[PBEsol] MnPd6Au2 [C2/m]: net magnetization = 0.5 μB per atom